- reaction IrF2* + H* → IrF* + HF* on Si-terminated IrSi(011) (axes b < a < c) precovered with 10.2 F per nm², slab area 1.57 × 10⁻¹⁴ cm² per cell: r2SCAN+rVV10//rev-vdW-DF2 (remark: the same calculation in rev-vdW-DF2 missed its lab check on clean surfaces' barriers; the layer has a lower arrangement that the search missed; the surface itself rearranges; the search may have missed a lower arrangement of the layer; may include a further rebuilding of the surface; the clean surface's value is doubtful; the top lies below the separated reactants or products) coverage-induced shift of the transition-state energy from its clean-surface value, both relative to the gas phase 0.92 eV
- zinc-blende indium phosphide, nitrogen in an interstitial position: DD-RSH-CAM (remark: a lower state may be missing; this method missed its lab check) (0/+) level relative to the valence band maximum 0.52 eV
- reaction PtF6* → PtF5* + F* on Si-terminated PtSi(011) (axes b < a < c) precovered with 2.5 H per nm², slab area 1.58 × 10⁻¹⁴ cm² per cell: rev-vdW-DF2 (remark: further bonds break past the saddle) Pt–F distance in the transition state, breaking bond 2.36 angstrom, modulus of the imaginary harmonic frequency of the transition structure on a rigid slab 85 cm⁻¹, Q_ads^TS (Bader, net) -2.04 e, zero-point energy contribution to the forward activation barrier -0.02 eV
- SiO2 on the (001) surface of Si0.5Ge0.5 constrained in plane to the silicon lattice, O atom (bonded to 2 Si at 1.63 to 1.64 Å with an angle of 132°; 2.5 Å from the defect's centre; 2.8 Å into the amorphous SiO2 from the interface) at an O vacancy (charge 0; 2.7 Å into the amorphous SiO2 from the interface) in a stack: PBEsol ΔSCF on HSE06 geometries (remark: atoms' shifts narrowly missed their lab check; one small model of the interface; the alloy is an ordered stand-in) ΔEB(O 1s) relative to the same atom in the defect-free system -0.31 eV, O 1s core-level shift in the initial-state approximation, with respect to the same atom in the absence of the defect -0.05 eV, final-state contribution to the O 1s core-level shift relative to the same atom without the defect -0.26 eV
- In interstitial near the amorphous HfO2/amorphous In3GaZn2O8 interface, in a-HfO2, 0.5 Å from interface 1, nearest neighbours 5 O (q = +3) and 5 O + 1 Zn (q = +1): HSE06 hybrid DFT (remark: one site in one model; one charge is only metastable; includes a wider rearrangement of the stack; the defect moves or rebonds away from this site; this method missed its lab check; includes rebonding) vertical transition level relative to the a-In3GaZn2O8 valence band maximum, q = +2 → +3 0.67 eV, E_rel (q: +2 → +3, after the vertical transition) 2.59 eV, ΔQ (+3/+2) 34.3 amu^½ Å
- TaN (P-6m2), cleavage through a sheet of interstitial B in the (10-10) plane, WC-type structure, 2.95 B per nm² or 1 per 4 primitive cells of the plane, neutral cell, cut between atomic planes 1.70 Å apart, with N outermost on one side and Ta on the other: RPBE on rescaled r2SCAN geometries (remark: not checked against measurements; may be of another magnetic state) change in work of separation per B solute atom vs. the undoped crystal, without surface relaxation -1.77 eV, peak cohesive stress in unrelaxed cleavage, approximated by the stress at r2SCAN's peak-stress opening 52.5 GPa, relative change in peak traction compared with the pure crystal, estimated at the r2SCAN peak opening -5.0 %
- NH3-promoted hydrolytic cleavage of the Si–O bond of Si(NH2)(OH)2-OSiH3 (a cluster representing silicon oxynitride) in water, extra explicit waters: 3, etchant: 1 M, mechanism: associative: LC-ωPBE-D3(BJ)/SMD//B3LYP-D4 (remark: this method missed its lab check; probably overstates the barrier, as another protonated group would leave first) effective activation Gibbs energy at 25 °C (maximum rise above the lowest preceding minimum, reactants and off-path minima included) 58.7 kJ/mol, common logarithm of the transition-state theory (TST) rate per bond per second in 1 molar etchant at 25 °C 2.5
- aqueous-phase reaction between H3PO4 and AlCl2(NH2)(H2O) giving P(O)(OH)2(OAlCl2(H2O)) and NH3, 1 M undissociated species in pure water, implicit solvent only: ωB97M-V/C-PCM//B3LYP-D4 (remark: checked against only a few measurements) ΔG at 25 °C 1.8 kJ/mol
- reaction AlH3(N(CH3)3)* → AlH3* + N(CH3)3* on Al-terminated Al3Ti(110) precovered with 10.0 Cl per nm², slab area 1.4 × 10⁻¹⁴ cm² per cell: rev-vdW-DF2 (remark: this method missed its lab check on clean surfaces' barriers; the layer has a lower arrangement that the search missed; the barrier may be too high, as the path starts above the reactants' lowest state; the saddle has no imaginary mode on a rigid slab; the surface itself rearranges; the layer rearranges into a higher form than its reference, and a lower one may exist; may include a further rebuilding of the surface) saddle-point energy with respect to the gaseous reactant 0.57 eV, coverage-induced shift of the transition-state energy from its clean-surface value, both relative to the gas phase 1.46 eV
- the reaction Al(C2H5)3* → Al(C2H5)2* + C2H5* on Al-terminated RuAl(100) precovered with 1.9 dmbd per nm², 1.61 nm² cell, dmbd: 2,3-dimethylbutadiene: rev-vdW-DF2 (remark: this method missed its lab check on clean surfaces' barriers; the layer rearranges into a higher form than its reference, and a lower one may exist) forward barrier Ea,fwd, referenced to the adsorbed reactant 1.51 eV, saddle-point energy with respect to the gaseous reactant 0.56 eV
- HfB2 (P6/mmm), AlB2-type structure, in tension along [10-10], other stresses relaxed: RPBE σ_true at 11.2% tensile strain 32.7 GPa, σ_true at 12.5% tensile strain 32.4 GPa, σ_true at 15% tensile strain 31.1 GPa
- amorphous gallium-zinc oxide (1:1 Ga:Zn), Ga atom (with a share of the trapped electrons; neighbours O at 1.86, 1.91 and 1.91 Å; nearest metal Zn at 2.57 Å; 1.55 Å from the defect) at an O vacancy (charge 0; the missing O was bonded to 1 Ga and 2 Zn; nearest metals Ga at 1.5 Å, Zn at 1.6 Å, Zn at 1.7 Å, Zn at 3.5 Å and Zn at 3.6 Å): LAK ΔSCF on r2SCAN geometries (remark: not checked against measurements; a learned potential made the glass) Ga 2p BE shift vs. mean Ga BE of the defect-free film -0.13 eV
- ordered In0.25Al0.75P (P-43m, No. 215), substitutional gold on the indium site, alloy with an ordered atomic arrangement: HSE06 hybrid DFT luminescence band width at 300 K for capture of a hole by the defect with charge -2 0.27 eV
- 3C-silicon carbide, substitutional molybdenum on the silicon site, 3C polytype, charge 0, spin 1, about Td symmetry, nucleus: Si with 4 C at 1.88 to 1.89 Å, 5.34 Å from the atom with the most spin, mean of 12 alike: HSE06 hybrid DFT (remark: the isotropic part lacks core polarization) ²⁹Si Fermi contact term -0.80 MHz, b(²⁹Si) (A∥ = a + 2b) -0.09 MHz
- short-circuited Cu(001)/PbTiO3(001)/Cu(001) capacitor with a tetragonal P4mm film, N = 17 cation planes, TiO2-ended film, epitaxially strained fcc Cu electrodes, abrupt interfaces, one polar domain: r2SCAN+rVV10 (remark: not checked against measurements; the electrode is strained by up to 8.7%; carriers spilled into the film in r2SCAN+rVV10, so barriers and fields reflect a pinned band edge, not the interface) zero-field polarization Pz of the local structure in the middle of the film 67.7 μC/cm2, displacement field D in the middle of the film 65.8 μC/cm2
- C (Fd-3m), interstitial O at the 30° Shockley partial, Burgers vector 1/6⟨112⟩, line along ⟨110⟩, glide plane (111), core structure: glide set, with its core atoms paired along the line, one defect per 10.1 Å of line: r2SCAN meta-GGA distance between oxygen and its closest atom in the bulk, charge 0 1.27 angstrom, net charge on the oxygen atom from Löwdin population analysis, for the bulk defect with total charge 0 -0.30 e, relaxation volume in the bulk, charge state 0 10.0 Å³
- isolated Mo adatom on Al(111) with 25% Si in the top layer: r2SCAN+rVV10 (remark: the added element's arrangement is assumed) nearest Al neighbor distance in the transition-state geometry of the most favorable hop 2.53 angstrom, adatom height at the transition state of the easiest hop, relative to the clean surface's outermost atom 1.90 angstrom, absolute Hirshfeld spin moment of the adatom at the saddle point of the easiest hop 3.23 μB
- reaction in which HF2⁻, accompanied by NH4⁺, splits the Si–N bond of the silicon nitride model fragment Si(NHSiH3)(NH2)2-NHSiH3 in an aqueous medium, 3 extra explicit H2O, [preassociated etchant] = 1 M, associative mechanism: ωB97M-V/C-PCM//B3LYP-D4 (remark: this method missed its lab check; probably overstates the barrier, as another protonated group would leave first; ωB97M-V's Si-N barriers are far below those from measured etch rates) Gibbs free energy barrier at 25 °C (largest rise from the reactants or any preceding minimum) 44.7 kJ/mol, log10 of the pseudo-first-order Eyring rate constant per bond in s⁻¹ at 25 °C and 1 mol/L preassociated etchant 5.0
- amorphous indium-zinc oxide (5:1 In:Zn), Zn atom (with a share of the trapped electrons; neighbours O at 1.94, 1.96 and 2.06 Å; nearest metal In at 2.65 Å; 4.12 Å from the defect) at interstitial H (charge -1; as a hydroxyl; nearest metals In at 2.5 Å, In at 2.6 Å, In at 2.6 Å, In at 2.8 Å and In at 2.9 Å): HSE06 ΔSCF on r2SCAN geometries (remark: not checked against measurements; a learned potential made the glass; it may ionize in a larger cell; metals trap two of the electrons, and in HSE06 such forms are almost never as stable as charge +1; without the cell's charged background, about 0.2 eV higher per unit of positive charge) Zn 2p BE shift vs. mean Zn BE of the defect-free film -0.21 eV
- Zr (zirconium) (P6_3/mmc, No. 194), fluorine in an interstitial position, F2 partial pressure of 1 bar, provided no compound precipitates: RPBE on rescaled r2SCAN geometries (remark: not checked against measurements; beyond the dilute limit, so only a formal value) log10 of the fluorine solubility (atoms per host atom) at 100 °C 40.1, log10 of the fluorine solubility (atoms per host atom) at 400 °C 20.4, log10 of the fluorine solubility (atoms per host atom) at 800 °C 11.3
- Mn-doped wurtzite ZnO with Mn on 8.33% of cation sites, unstressed, one Zn44Mn4O48 SQS, uniform polarity inversion across the flat-layer hexagonal state: HSE06 on r2SCAN+rVV10 geometries (remark: not checked against measurements; a structure has almost no gap, so the k-mesh may be too coarse) polarization switching barrier 121.8 meV per formula unit
- N2H4 adsorbed on bare Ti(0001), coverage 0.84 per nm², reacted: split into 2 × NH2 (on Ti), 1 N-N bond opened: RPBE (remark: the same calculation in r2SCAN+rVV10 missed its lab check; the slab's magnetism is unchecked; other products may be lower) adsorption energy with surface reaction, referenced to the gas-phase molecule (exothermic negative) -4.36 eV
- amorphous gallium-zinc oxide (1:5 Ga:Zn), O atom (bonded to 2 Ga and 2 Zn; to 1 Ga and 2 Zn without the defect; 3.11 Å from the defect) at an O vacancy with one H 2.8 Å away (charge -1; as H on metal; the missing O was bonded to 1 Ga and 2 Zn; the metals nearest to the vacant site are Zn at 1.5 Å, Ga at 1.6 Å, Zn at 1.9 Å, Zn at 3.2 Å and Zn at 3.5 Å): r2SCAN meta-GGA (remark: such values missed their lab check; a learned potential made the glass; metals trap two of the electrons, and in HSE06 such forms are almost never as stable as charge +1) C_Q (e²qQ/h) of ¹⁷O 2.18 MHz, EFG asymmetry parameter η 0.76
- zinc-blende GaP (F-43m), Zn on Ga's site next to Zn on Ga's site, charge -1, spin 1/2, about C2v symmetry, nucleus: P with 4 Ga at 2.35 to 2.37 Å, 3.84 Å from the atom with the most spin, mean of 4 alike: PBEsol on HSE06 geometries (remark: probably depends on the cell's size; the isotropic part lacks core polarization; in a test radical the isotropic part was over 25% off the all-electron value) isotropic ³¹P hyperfine coupling constant 4.57 MHz, ³¹P anisotropic hyperfine coupling constant b (A∥ = a + 2b) 6.89 MHz
- clean W(100), one impact of a neutral 8 eV He atom, incidence along the surface normal, impact parameters of 1.29 Å and 1.64 Å with respect to two first-layer W atoms, surface temperature 0 K, depth counted downward from the top host atom: r2SCAN molecular dynamics (remark: one trajectory, not a mean) ΔPE at 92.9 fs 0.52 eV
- gas-phase ligand-exchange reaction SnH2Cl2 + SiH4 → SnH3Cl + SiH3Cl: ωB97M-V//ωB97X-D3(BJ) κ_Eckart (highest TS, 100 °C) 1.1, κ_Eckart (highest TS, 200 °C) 1, κ_Eckart (highest TS, 300 °C) 1, κ_Eckart (highest TS, 400 °C) 1
- a-InGaZnO (In:Ga:Zn = 2:1:3), O atom (bonded to 2 In and 2 Zn; 3.63 Å from the defect) at an O vacancy (charge 0; the missing O was bonded to 3 In and 1 Zn; nearest metals In at 1.7 Å, Zn at 1.9 Å, In at 2.5 Å, In at 2.6 Å and In at 3.2 Å): HSE06 on r2SCAN geometries (remark: such values missed their lab check; a learned potential made the glass; includes a lasting rearrangement of the glass) C_Q (e²qQ/h) of ¹⁷O -2.92 MHz
- reaction Rh(CH2CHCHCH2)(Cp)* → Rh(Cp)* + CH2CHCHCH2* on Rh(111) precovered with 10.2 O per nm², slab area 1.57 × 10⁻¹⁴ cm² per cell: harmonic transition-state theory on optB88-vdW//rev-vdW-DF2 (remark: the same calculation in rev-vdW-DF2 missed its lab check on clean surfaces' barriers; any barrier to entering the layer is left out; DFT didn't follow the whole path; may be too fast, as any rise to the separated fragments isn't counted) log10 of the reactive sticking coefficient at 300 °C, neglecting site blocking by the layer 0.0
- amorphous InGaZnO4 surface model (OH coverage = 6.9 nm⁻²), band of the Si-H stretch of SiH2 bonded to N and O (the lower in wavenumber of 2 such; one mode per cell) at the reacting site before the step O-SiH2(NEt2)* + H2O → O-SiH2(OH)* + HNEt2 (earlier: SiH2(NEt2)2 binds at O-H and loses NEt2 as HNEt2), computational cell 1.2 nm² in area: r2SCAN+rVV10 (remark: such values missed their lab check in r2SCAN+rVV10; one small patch, and a learned potential made the glass) harmonic wavenumber 2127 cm⁻¹, anharmonic frequency (Morse estimate) 2048 cm⁻¹, harmonic frequency with H replaced by D 1527 cm⁻¹
- ScAl (Pm-3m, No. 221), substitutional molybdenum on the aluminum site: r2SCAN meta-GGA partial charge on molybdenum from Bader analysis -1.63 e, atomic magnetic moment of molybdenum 0 μB, relaxation volume ΔV_rel -0.8 Å³, shortest Mo-Sc interatomic distance 2.89 angstrom, shortest Mo-Al interatomic distance 3.28 angstrom
- N2H4 on Ir(111) in the presence of preadsorbed EtCp (1.9 ligands/nm²), slab area 1.61 × 10⁻¹⁴ cm² per cell: RPBE//rev-vdW-DF2 (remark: the same calculation in rev-vdW-DF2 missed its lab check on clean surfaces; the clean surface's cell may differ in width) adsorption energy difference from the bare surface (positive if weaker) 0.22 eV
- bilayer of HfSSe (S-Hf-Se from the bottom) on HfSSe (Se-Hf-S from the bottom) midway between AcB CbA and AcB AcB stacking, stacking written from the bottom layer up, anion sites capitalized: DFT-LDA (remark: not checked against measurements) E − E(AcB CbA) -5.33 meV per unit cell, vertical separation between the closest atomic planes of neighboring layers 2.986 angstrom